Formula, Symmetry, System, Functional, Remark, Result
hydroxylated α-Al2O3 (0001) facet with bridge-bonded OH at a surface concentration of 15.3/nm², -, "surface O atom (bonded to H and 2 Al, and to Al of the adsorbate; donating 2 H bonds to O; level with the adsorbate-free surface's top heavy atom; one of 3 alike) beside intact adsorbed Al2Cl6, adsorbate coverage of 0.73 per nm²", r2SCAN+rVV10, "partly dissociated, with a bond stretched by over 18%", bond length O-H 0.99 Å; shortest bond length O-Al 1.89 Å; longest bond length O-Al 2.04 Å; bond length O-Al (to the adsorbate) 1.91 Å; shortest hydrogen-bond length from H to its acceptor (donated to O) 2.02 Å
amorphous Ga-Zn-O with Ga:Zn = 2:1, -, "Ga atom (with a share of the trapped electrons; neighbours O at 1.83, 1.86 and 1.91 Å; nearest metal Zn at 2.49 Å; 1.57 Å from the defect) at an O vacancy (charge 0; the missing O was bonded to 2 Ga and 1 Zn; nearest metals Ga at 1.5 Å, Ga at 1.6 Å, Zn at 1.6 Å, Zn at 3.7 Å and Ga at 3.8 Å)", HSE06 on r2SCAN geometries, "such values missed their lab check; a learned potential made the glass; the sign means little, as η is near 1", quadrupole coupling C_Q of ⁷¹Ga 13.5 MHz; field-gradient asymmetry η 0.90
amorphous In2O3 (a-In2O3), -, "In atom (bonded to 6 O; 2.58 Å from the defect) at interstitial H (charge -1; as a hydroxyl; nearest metals In at 2.5 Å, In at 2.6 Å, In at 2.7 Å, In at 2.8 Å and In at 2.9 Å)", r²SCAN, "not checked against measurements; a learned potential made the glass; it may ionize in a larger cell; metals trap two of the electrons, and in HSE06 such forms are almost never as stable as charge +1; includes a lasting rearrangement of the glass; without the cell's charged background, about 0.2 eV higher per unit of positive charge; with the core hole its sign may differ", initial-state In 1s binding-energy shift (relative to its element's mean in the defect-free film) 0.20 eV; initial-state In 1s binding-energy shift (relative to the same atom without the defect) 0.17 eV
amorphous In-Ga oxide (In:Ga = 1:1), -, "O atom (bonded to 1 In and 2 Ga; 3.96 Å from the defect) at an O vacancy (charge +2; the missing O was bonded to 3 In and 1 Ga; nearest metals In at 2.1 Å, Ga at 2.2 Å, In at 2.3 Å, In at 2.6 Å and Ga at 3.4 Å)", LAK on r2SCAN geometries, such values missed their lab check; a learned potential made the glass, quadrupole coupling C_Q of ¹⁷O -2.40 MHz
monoclinic ZrO2, P21/c, "niobium incorporated on the zirconium sublattice paired with carbon incorporated on the oxygen sublattice, charge -2, at a 4-fold site of O, C1 symmetry, atom: the defect's C, with 1 Nb, 3 Zr and 2 O as neighbours", HSE06 at r2SCAN's lattice, -, "single-atom (Einstein) wavenumber (stiffest axis, with all other atoms held) 765 cm-1"
amorphous InGaZn4O7 with an amorphous Al2O3 overlayer, -, O atom (bonded to 3 Zn at 1.96 to 2.07 Å and 1 In at 2.15 Å; 2.7 Å from the defect's centre; 2.8 Å into the amorphous InGaZn4O7 from the interface) at an O vacancy (charge 0; 2.2 Å into the amorphous InGaZn4O7 from the interface) in a stack, PBEsol ΔSCF on HSE06 geometries, atoms' shifts narrowly missed their lab check; one small model of the interface, core-level O 1s binding-energy shift (relative to the same atom without the defect) -0.04 eV; initial-state part of the O 1s shift (relative to the same atom without the defect) 0.15 eV; final-state (screening) part of the O 1s shift (relative to the same atom without the defect) -0.19 eV
"short-circuited Pt/o-Hf0.5Zr0.5O2/Pt heterostructure (polar Pca2_1 phase, all layers (111)-oriented)", -, "6 cation planes thick, ordered alloy, fcc Pt strained to fit the film, abrupt single-domain model, polarization counted from cubic fluorite, with Si in place of all the outermost cations at its top interface, polarized away from the top interface", RPBE on r2SCAN+rVV10 geometries, "the same calculation in HSE06 missed its lab check; an electrode reconstructed; rough, as the potential in the film isn't linear; the film became distorted at an interface", electron barrier (interface that the polarization points away from) 3.24 eV; electron barrier (interface that the polarization points toward) 2.22 eV; hole barrier (interface that the polarization points away from) 0.72 eV; hole barrier (interface that the polarization points toward) 1.74 eV
ferroelectric LiNbO3, -, "bromine incorporated on the oxygen sublattice, μi = μi(pure element) for every species", HSE, a lower state may be missing; not checked against measurements, formation energy with Fermi level in mid gap 3.25 eV; most stable charge with Fermi level in mid gap 1 e; formation energy with Fermi level at valence band top (charge +5) -6.30 eV; formation energy with Fermi level at valence band top (charge +1) 0.68 eV; formation energy with Fermi level at valence band top (charge 0) 5.22 eV; formation energy with Fermi level at valence band top (charge -1) 9.96 eV
amorphous In-Ga oxide (In:Ga = 1:5), -, "O atom (of a hydroxyl; neighbours Ga at 1.83 Å (which has 4 O); H at 0.983 Å; 0.98 Å from the defect) at interstitial H (charge -1; as a hydroxyl; nearest metals Ga at 2.3 Å, Ga at 2.5 Å, Ga at 2.6 Å, Ga at 2.7 Å and Ga at 2.7 Å)", r²SCAN, "not checked against measurements; a learned potential made the glass; metals trap two of the electrons, and in HSE06 such forms are almost never as stable as charge +1; includes a lasting rearrangement of the glass; without the cell's charged background, about 0.2 eV higher per unit of positive charge; with the core hole its sign may differ", initial-state O 1s binding-energy shift (relative to its element's mean in the defect-free film) -0.23 eV; initial-state O 1s binding-energy shift (relative to the same atom without the defect) -0.17 eV
CO* → C* + O* reaction on the mixed aluminum/cobalt-terminated CoAl(110) carrying 6.6 CO nm⁻², -, surface cell area 0.91 nm², r2SCAN+rVV10//rev-vdW-DF2, "the same calculation in rev-vdW-DF2 missed its lab check on clean surfaces' barriers; the layer rearranges into a higher form than its reference, and a lower one may exist; any barrier to entering the layer is left out; the slab's lower magnetic state isn't used", energy of the transition state relative to the gas-phase reactant -0.28 eV
Ir(111) (clean surface), -, "ordered monolayer of the alcohol C12H26O (R-OH → RO* + ½ H2, R = dodecyl), areal density 5.24 nm⁻², 1-molecule supercell", rev-vdW-DF2, not checked against measurements; a thicker slab probably binds a little more strongly, "reaction energy per molecule (from the uncoated surface and the gas, negative if favourable) -0.88 eV; reaction energy per area (from the uncoated surface and the gas, negative if favourable) -4.6 eV/nm²"
the gas-phase protolysis Hf(NH2)3Cl + NH3 → Hf(NH2)4 + HCl, -, -, collision-limit rate theory on r2SCAN-D4//ωB97X-D3(BJ), "the same calculation in ωB97M-V missed its lab check on rates; no saddle was found, and the real rate may be far lower", "log10 of an upper bound on the rate constant in cm³ molecule⁻¹ s⁻¹ (100 °C, high-pressure limit) -25.1; log10 of an upper bound on the rate constant in cm³ molecule⁻¹ s⁻¹ (200 °C, high-pressure limit) -21.7; log10 of an upper bound on the rate constant in cm³ molecule⁻¹ s⁻¹ (300 °C, high-pressure limit) -19.4; log10 of an upper bound on the rate constant in cm³ molecule⁻¹ s⁻¹ (400 °C, high-pressure limit) -17.8"
amorphous In-Ga-Zn oxide (In:Ga:Zn = 2:1:3), -, O atom (of those within 4 Å) whose 1s level changes most at an O vacancy (charge 0), r2SCAN with half a core hole, such values missed their lab check; a learned potential made the glass; some sites may ionize in a larger cell; some sites include a lasting rearrangement of the glass, "onset of the O K-edge absorption (where the cross-section reaches 0.25 Mb, with 1 eV broadening, calibrated to ZnO's measured peak, mean over the 5 sites where it's bonded to 1 In, 1 Ga and 2 Zn) 531.72 eV; centroid of the O K-edge absorption (over 528 to 548 eV, with 1 eV broadening, calibrated to ZnO's measured peak, mean over 27 sites) 538.59 eV; centroid of the O K-edge absorption (over 528 to 548 eV, with 1 eV broadening, calibrated to ZnO's measured peak, lowest of 27 sites) 538.16 eV; centroid of the O K-edge absorption (over 528 to 548 eV, with 1 eV broadening, calibrated to ZnO's measured peak, highest of 27 sites) 539.24 eV; scatter (1σ) of the centroid of the O K-edge absorption (over 27 sites) 0.24 eV; centroid of the O K-edge absorption (over 528 to 548 eV, with 1 eV broadening, calibrated to ZnO's measured peak, mean over the 3 sites where it's bonded to 2 In and 1 Ga) 538.56 eV"
molybdenite (MoS2), P63/mmc, "hydrogen at an interstitial site paired with fluorine incorporated on the sulfur sublattice, 2H polytype, at the measured lattice, charge -1, Cs symmetry, local vibrational mode: the highest of 4", r²SCAN, -, share of the mode's kinetic energy (on the defect's H) 0.99; angle of the motion from the c axis (for the defect's H) 13 degrees
beta-Si3N4, P63/m, "Hf on Si's site next to interstitial O, in its lowest form at each charge", r²SCAN, not checked against measurements, transition level above valence band (0/-2) 1.61 eV; pressure coefficient of the transition level's height above the valence band (0/-2) 2 meV/GPa; pressure coefficient of the transition level's depth below the conduction band (0/-2) 12 meV/GPa
"Ga dangling-bond site backed by three N and substituted with Si, near the interface of SiO2 on the polar orientations of Al0.25Ga0.75N", -, "within Al0.25Ga0.75N at 0.5 Å from interface 1, formed by SiO2 and the metal-polar (0001) surface of Al0.25Ga0.75N", HSE, one site in one model, "net spin moment (charge state +1) 1 μB; length of the Si atom's shortest bond, to N (charge state +1) 1.796 Å; intrinsic atomic orbital (IAO) charge of the Si atom (charge state +1) 1.12 e; largest Hirshfeld spin of one atom, on Si (charge state +1) 0.58 μB"
PtAl2, Fm-3m, "cubic fluorite phase, isotropic in-plane tensile strain in (110), stress-free along the normal", r²SCAN, -, distance between the Al-Al neighbours that the load stretches most (at 0% biaxial strain) 2.949 Å; distance between the Al-Al neighbours that the load stretches most (at 0.8% biaxial strain) 3.003 Å; distance between the Al-Al neighbours that the load stretches most (at 2% biaxial strain) 3.092 Å; distance between the Al-Al neighbours that the load stretches most (at 3% biaxial strain) 3.174 Å
transition state of the gas-phase abstraction Ti(CH3)2Cp2 + NH2 → Ti(CH2)(CH3)Cp2 + NH3, -, along the doublet reaction coordinate, ωB97X-D3(BJ), -, C-H distance (breaking bond) 1.27 Å; C-H Mayer bond order (breaking bond) 0.56; N-H distance (forming bond) 1.34 Å; N-H Mayer bond order (forming bond) 0.47
"AlH(CH3)2* → AlH(CH3)* + CH3* on the (110) face of NiAl, Al/Ni-terminated, with 3.7 Cp nm⁻² preadsorbed", -, surface cell area 1.64 nm², rev-vdW-DF2, "this method missed its lab check on clean surfaces' barriers; the barrier may be far too high, as the path may not begin at the reactant's lowest pose; any barrier to entering the layer is left out", energy of the transition state relative to the gas-phase reactant -0.76 eV
amorphous In-Ga-O with In:Ga = 1:2, -, "H atom (neighbours Ga at 1.57 Å (which has 3 O); nearest O at 2.39 and 2.50 Å) at interstitial H (charge -1; as H on metal; nearest metals Ga at 1.6 Å, Ga at 2.2 Å, Ga at 2.6 Å, In at 2.8 Å and Ga at 3.1 Å)", LAK on r2SCAN geometries, "such values missed their lab check, which had only other elements; a learned potential made the glass; usually not the lowest form at this charge", quadrupole coupling C_Q of ²H 0.078 MHz; field-gradient asymmetry η 0.20
gas-phase dissociative electron attachment e⁻ + Sc(NH2)(OEt)2 → Sc(OEt)2 + NH2⁻, -, -, B2GP-PLYP-D3(BJ)//ωB97X-D3(BJ), not checked against measurements, thermochemical threshold energy at 0 K 3.58 eV
strontium-doped P6₃mc ZnO with 1.39% substitution on the zinc sublattice (5.9×10²⁰ dopant atoms/cm³), -, "periodic charge-neutral doping, pristine r2SCAN lattice constants, SOC not included", TASK on r2SCAN geometries, not checked against measurements, shift of the valence band edge on doping (aligned at the host's cores) 0.009 eV; spectral weight kept by the valence band edge 96 %; share of the valence band edge on Sr 0.1 %; shift of the conduction band edge on doping (aligned at the host's cores) 0.050 eV; spectral weight kept by the conduction band edge 97 %; share of the conduction band edge on Sr 0.3 %
amorphous In-Ga-Zn oxide (In:Ga:Zn = 1:2:1), -, "O atom (bonded to 2 In and 2 Ga; 3.63 Å from the defect) at an O vacancy (charge 0; the missing O was bonded to 2 In, 1 Ga and 1 Zn; nearest metals Zn at 1.7 Å, In at 2.1 Å, In at 2.1 Å, Ga at 2.5 Å and In at 3.3 Å)", r²SCAN, such values missed their lab check; a learned potential made the glass, quadrupole coupling C_Q of ¹⁷O 2.16 MHz; field-gradient asymmetry η 0.76
amorphous Ga-Zn-O with Ga:Zn = 1:1, -, "Zn atom (bonded to 4 O at 1.94 to 2.05 Å), non-defective cell, melt-quench realization 8", r2SCAN with semicore states, such values missed their lab check; a learned potential made the glass, quadrupole coupling C_Q of ⁶⁷Zn 19.6 MHz
a 3-atom Bi cluster on monolayer 1T-SnS2, -, "lowest form found, unreacted with the surface", r2SCAN+rVV10, this method missed its lab check, binding energy per atom against free atoms (positive if bound) 1.85 eV
charge-compensated Eu-doped tetragonal HfO2 (P42/nmc) with Eu on 18.8% of cation sites and vacancies on 4.69% of O sites, -, "relaxed lattice parameters and positions (zero stress), one Hf26Eu6O61 SQS, no configurational averaging", HSE, "not checked against measurements; the tetragonal cell is distorted, and is tetragonal only on average; nearer to cubic than to tetragonal", mean optical permittivity 4.31
bare RuO2(110), -, "ordered monolayer of the thiol C12H26S (R-SH → RS* + H*, R = dodecyl, H* on a surface anion)", BEEF-vdW on rev-vdW-DF2 geometries, "this kind of calculation missed its lab check; r2SCAN+rVV10's magnetism here may be an artefact; at one density or more, a packing that reacted further is lower, so the layer may not last; at one density or more, without spin, though the layer may be magnetic", "packing density with the lowest energy per molecule (out of 2.55, 3.4 and 5.1) 2.55 molecules/nm²"
underdense amorphous InGaZnO4 of density 5.53 g/cm³, -, "H atom (neighbours Ga at 1.60 Å (which has 3 O), Zn at 1.87 Å (4 O), In at 2.44 Å (4 O); nearest O at 2.63 and 2.65 Å) at an O vacancy holding one H (charge 0; as H on metal; the missing O was bonded to 1 In, 1 Ga and 1 Zn; nearest metals Ga at 1.7 Å, Zn at 2.2 Å, In at 2.3 Å, Ga at 2.8 Å and Ga at 3.3 Å)", LAK on r2SCAN geometries, a learned potential made the glass; it may ionize in a larger cell; this form is never the stable one in HSE06, net s spin on the atom (in its PAW sphere) 0.003 electrons
Re substituted at the W position in non-crystalline W4N, -, site average, r²SCAN, a learned potential made the glass, Bader charge of Re -0.46 e; Bader volume of Re 17.6 Å³; magnetic moment of Re 0 μB; distance from Re to its nearest atom 2.35 Å
amorphous In-Ga-Zn oxide (In:Ga:Zn = 2:1:2), -, "O atom (bonded to 2 In and 2 Zn at 2.03 to 2.22 Å), defect-free, quenched sample 5", r2SCAN with semicore states, "such values missed their lab check; a learned potential made the glass; the sign means little, as η is near 1", quadrupole coupling C_Q of ¹⁷O 2.48 MHz
Cu, Fm-3m, "Br trapped at a vacancy, Br next to 12 Cu", r²SCAN, -, Bader charge of Br -0.46 e; Bader volume of Br 17.2 Å³
non-crystalline GeSe, -, "reaction Ge-Ge + NH3 → Ge-NH2 + H-Ge of one molecule with one Ge-Ge bond, lowest obtained in a survey of bonds of the same type", r2SCAN+rVV10, "barely checked against measurements; a learned potential made the glass; probably about 0.2 eV too low, to judge by coupled cluster on molecules", transition-state energy (relative to the free gas and the empty glass) 1.02 eV